First-principles data

1. GdPt₄In [F4̄3m, cubic], biaxially strained by -0.75% in the (001) plane: PBEsol density 16.30 g/cm³, mean distance to the nearest neighbour 2.798 Å, shortest distance from Gd to its first shell of neighbours 3.115 Å, longest distance from Gd to its first shell of neighbours 3.265 Å, strain normal to the (001) plane 0.927 %
2. CuInSn2 [P-3m1]: PBEsol density 7.483 g/cm³, mean distance to the nearest neighbour 2.737 Å, lattice constant a 4.347 Å, lattice constant c 5.638 Å, mean distance from the Cu site to its 8 nearest neighbours 2.737 Å
3. ordered Sc₀.₅Ga₀.₅N [P3̄m1, trigonal]: PBEsol density 5.759 g/cm³, mean distance to the nearest neighbour 2.167 Å, lattice constant a 3.086 Å, lattice constant c 14.97 Å, mean distance from the Ga site to its 6 nearest neighbours 2.148 Å
4. TlCdCl₃ (thallium cadmium trichloride) [Pm3̄m, cubic]: PBE density 4.885 g/cm³, mean distance to the nearest neighbour 2.837 Å, lattice constant a 5.239 Å, mean distance from the Tl site to its 12 nearest neighbours 3.705 Å [measured: TlCdCl3 (phase not stated): density = 5.31 g/cm³]
5. hexagonal zinc monosulfide: PBEsol density 4.203 g/cm³, mean distance to the nearest neighbour 2.320 Å, lattice constant a 3.783 Å, lattice constant c 6.212 Å, mean distance from the S site to its 4 nearest neighbours 2.321 Å [measured: density = 4.09 g/cm³ (wurtzite 2H, X-ray density), a = 3.814, c = 6.257 Å (wurtzite)]
6. AgGaSSe [Amm2, orthorhombic]: PBE+D3(BJ) density 5.944 g/cm³, mean distance to the nearest neighbour 2.468 Å, lattice constant a 3.591 Å, lattice constant b 3.565 Å, lattice constant c 12.60 Å, mean distance from the Ag site to its 4 nearest neighbours 2.545 Å
7. Nd₂PdO₄ [I4/mmm, tetragonal]: PBEsol density 8.198 g/cm³, mean distance to the nearest neighbour 2.174 Å, lattice constant a 3.977 Å, lattice constant c 11.75 Å, mean distance from the Pd site to its 4 nearest neighbours 1.989 Å [measured: density = 7.654 g/cm³ (X-ray density, X-ray powder diffraction), a = 4.002, c = 12.44 Å (X-ray powder diffraction)]
8. RbZrFeAs₂ [I4̄m2, tetragonal], collinear AFM, moments changing sign from one (110) plane to the next: PBEsol density 5.066 g/cm³, mean distance to the nearest neighbour 2.779 Å
9. LiAlO₂ (lithium aluminium oxide) [P6₃/mmc, hexagonal]: PBE density 2.734 g/cm³, mean distance to the nearest neighbour 1.806 Å, lattice constant a 2.899 Å, lattice constant c 11.00 Å, mean distance from the Li site to its 2 nearest neighbours 1.760 Å [measured: LiAlO2 (γ-NaAlO2 type, P41212): density = 2.56 g/cm³]
10. In5AlSb6 [Cm]: PBEsol density 5.472 g/cm³, mean distance to the nearest neighbour 2.769 Å, lattice constant a 15.14 Å, lattice constant b 4.568 Å, lattice constant c 12.92 Å, β of the conventional cell 115.2 °
11. Zr2N2O [Cc]: r2SCAN density 5.822 g/cm³, mean distance to the nearest neighbour 2.066 Å, lattice constant a 9.457 Å, lattice constant b 5.576 Å, lattice constant c 5.869 Å, β of the conventional cell 123.4 °
12. Bi₅AsSe₃Te₃ [P3m1, trigonal]: rVV10 density 7.458 g/cm³, mean distance to the nearest neighbour 3.038 Å, lattice constant a 4.345 Å, lattice constant c 23.69 Å, mean distance from the As site to its 3 nearest neighbours 2.891 Å
13. MoTaTe₄ [P6̄m2, hexagonal]: rVV10 density 7.902 g/cm³, mean distance to the nearest neighbour 2.807 Å, lattice constant a 3.676 Å, lattice constant c 14.14 Å, mean distance from the Ta site to its 6 nearest neighbours 2.830 Å
14. In₂FBr [P4/mmm, tetragonal]: PBEsol density 4.715 g/cm³, mean distance to the nearest neighbour 3.060 Å, lattice constant a 4.328 Å, lattice constant c 6.177 Å, mean distance from the In site to its 6 nearest neighbours 3.070 Å
15. BaSrPb2O6 [P4/mmm]: PBE density 7.537 g/cm³, mean distance to the nearest neighbour 2.334 Å, lattice constant a 4.327 Å, lattice constant c 8.652 Å, mean distance from the Pb site to its 6 nearest neighbours 2.164 Å
16. Bi₃Fe₃S₈ [R3̄m, rhombohedral]: PBE density 5.394 g/cm³, mean distance to the nearest neighbour 2.447 Å, lattice constant a 7.705 Å, lattice constant c 18.88 Å, mean distance from the Bi site to its 6 nearest neighbours 2.810 Å
17. CaHg₂Bi₂ [P3̄m1, trigonal]: PBEsol density 9.561 g/cm³, mean distance to the nearest neighbour 3.001 Å, lattice constant a 4.919 Å, lattice constant c 7.121 Å, mean distance from the Hg site to its 4 nearest neighbours 3.012 Å
18. S (elemental sulfur) [P3₁21, trigonal]: PBE+D3(BJ) density 2.234 g/cm³, mean distance to the nearest neighbour 2.077 Å, lattice constant c 4.411 Å, mean distance from the S site to its 2 nearest neighbours 2.077 Å [measured: S (octahedral (orthorhombic), Fddd): density = 2.07 g/cm³ (273 K)]
19. rock-salt TlBr [Fm-3m], +1.2% uniaxial strain along [001]: PBEsol density 6.632 g/cm³, mean distance to the nearest neighbour 3.275 Å, shortest distance from Tl to its first shell of neighbours 3.275 Å, longest distance from Tl to its first shell of neighbours 3.319 Å, mean transverse strain -0.151 % [measured: unstrained TlBr (Pm-3m): density = 7.5 g/cm³ (298 K)]
20. GaYN₂ [P4/mmm, tetragonal]: PBE density 6.023 g/cm³, mean distance to the nearest neighbour 2.330 Å, lattice constant a 3.323 Å, lattice constant c 4.660 Å, mean distance from the Y site to its 6 nearest neighbours 2.343 Å
21. MnTi2O4 [Imm2]: LDA density 4.870 g/cm³, mean distance to the nearest neighbour 1.962 Å, lattice constant a 5.916 Å, lattice constant b 5.916 Å, lattice constant c 8.366 Å, mean distance from the Ti site to its 6 nearest neighbours 2.019 Å [measured: MnTi2O4 (spinel, Fd-3m): density = 4.37 g/cm³ (pycnometry)]
22. Zn₂PbSb [Pm, monoclinic]: PBE density 8.188 g/cm³, mean distance to the nearest neighbour 2.809 Å, lattice constant a 4.228 Å, lattice constant b 4.169 Å, lattice constant c 5.631 Å, β of the conventional cell 110.1 °
23. Re2Mo2SeTe7 [Pm]: r2SCAN+rVV10 density 8.434 g/cm³, mean distance to the nearest neighbour 2.679 Å, lattice constant a 6.231 Å, lattice constant b 3.446 Å, lattice constant c 14.11 Å, β of the conventional cell 93.22 °
24. Pt₂WGa [Fm3̄m, cubic]: PBEsol density 17.43 g/cm³, mean distance to the nearest neighbour 2.711 Å, lattice constant a 6.260 Å, mean distance from the W site to its 8 nearest neighbours 2.711 Å
25. CsTlCl₃ (cesium thallium trichloride) [Fm3̄m, cubic], biaxially strained by -3% in the (001) plane: r2SCAN density 4.440 g/cm³, mean distance to the nearest neighbour 2.862 Å, shortest distance from Cs to its first shell of neighbours 3.831 Å, longest distance from Cs to its first shell of neighbours 3.920 Å, strain normal to the (001) plane 1.503 %
26. rock-salt zirconium(IV) carbide [Fm3̄m, cubic]: PBE density 6.566 g/cm³, mean distance to the nearest neighbour 2.355 Å, lattice constant a 4.709 Å, mean distance from the Zr site to its 6 nearest neighbours 2.355 Å [measured: density = 6.63 g/cm³ (NaCl type, theoretical density), a = 4.698 Å (face-centred cubic)]
27. ZrS [P63/mmc]: PBE density 5.782 g/cm³, mean distance to the nearest neighbour 2.642 Å, lattice constant a 3.400 Å, lattice constant c 7.074 Å, mean distance from the S site to its 6 nearest neighbours 2.642 Å
28. Ga₂AlSb₃ [P3m1, trigonal]: PBEsol density 5.105 g/cm³, mean distance to the nearest neighbour 2.650 Å, lattice constant a 4.340 Å, lattice constant c 10.60 Å, mean distance from the Sb site to its 4 nearest neighbours 2.655 Å
29. BaSrHf2O6 [P4/mmm]: PBE density 7.763 g/cm³, mean distance to the nearest neighbour 2.256 Å, lattice constant a 5.898 Å, lattice constant c 4.168 Å, mean distance from the Hf site to its 6 nearest neighbours 2.085 Å
30. Nb₂S₅ [I4/mmm, tetragonal], external pressure of 7.5 GPa: PBEsol density 3.528 g/cm³, mean distance to the nearest neighbour 2.252 Å, mean distance from the S site to its 2 nearest neighbours 2.292 Å
31. CuAlNF [P3m1, trigonal]: r2SCAN density 4.388 g/cm³, mean distance to the nearest neighbour 1.839 Å, lattice constant a 3.106 Å, lattice constant c 5.595 Å, mean distance from the Al site to its 4 nearest neighbours 1.831 Å
32. rutile hafnium(IV) oxide: PBEsol density 9.444 g/cm³, mean distance to the nearest neighbour 2.076 Å, lattice constant a 4.811 Å, lattice constant c 3.198 Å, mean distance from the Hf site to its 6 nearest neighbours 2.077 Å [measured: HfO2 (phase not stated): density = 10.108 g/cm³ (X-ray diffraction)]